{"formula": "La3RhSb", "sg": "Pnma", "xc": "r2SCAN+rVV10", "net spin moment [μB/atom]": 0.0}
{"formula": "SrNd2BeO5", "sg": "Pna21", "xc": "DFT (r2SCAN)", "G [GPa]": 78, "tensile modulus [GPa]": 200}
{"formula": "NaCl-type SnAs", "case": "(111) facet", "xc": "DFT (r2SCAN)", "surface energy [J/m2]": 0.3}
{"formula": "ordered Mg0.2Zn0.8O", "sg": "P3m1", "xc": "r2SCAN+rVV10", "formation energy from the elements [eV atom⁻¹]": -1.9}
{"formula": "PdGeSb", "sg": "P21/c", "xc": "DFT (r2SCAN)", "formation energy from the elements [eV atom⁻¹]": -0.3}
{"formula": "Ag16Cu8NiO4(PO4)7", "sg": "P1", "xc": "DFT (r2SCAN)", "maximum atomic magnetic moment μ_max [μ_B]": 0.59, "μ_0M_s [T]": 0.01}
{"formula": "KMo(PO4)2", "sg": "C2/m", "xc": "r2SCAN+U", "remark": "the magnetic order is undecided", "maximum atomic magnetic moment μ_max [μ_B]": 0.58, "μ_0M_s [T]": 0.07, "lowest energy among non-FM spin configurations, referenced to FM [meV per magnetic atom]": -0.1}
{"formula": "Zr2GeN", "sg": "P63/mmc", "case": "isolated Cr solute atom", "xc": "DFT (r2SCAN)", "enthalpy of solution of Cr [eV]": 0.60, "dissolution energy of chromium at saturation [eV]": 0.66, "relaxation volume of the Cr solute [Å³]": -6.8}
{"formula": "Sc3PS2", "sg": "Immm", "xc": "DFT (r2SCAN)", "D_calc [g/cm^3]": 3.52, "E_compound − E_competing phases [meV/atom]": -5, "cohesive energy per atom [eV atom⁻¹]": 5.58, "Fermi-level density of states [per eV per atom]": 0.42}
{"formula": "low-temperature LaIr2Si2", "case": "(103) facet", "xc": "DFT (r2SCAN)", "surface energy [J/m2]": 1.6}
{"formula": "Ca4Ni3(CN)2C", "sg": "C2/m", "xc": "DFT (LDA)", "formation energy from the elements [eV atom⁻¹]": -0.5}
{"formula": "Ba3IrO5", "sg": "Immm", "xc": "DFT (r2SCAN)", "elongation of the Wulff shape": 1.06, "degree of flatness of the equilibrium particle shape": 1.103, "surface area fraction of the dominant form on the equilibrium crystal shape [%]": 30, "mean surface energy of the equilibrium morphology [J/m2]": 0.78, "formation energy E_f of 5 nm NPs [eV atom⁻¹]": -2.169, "sphericity (Wulff construction)": 0.93}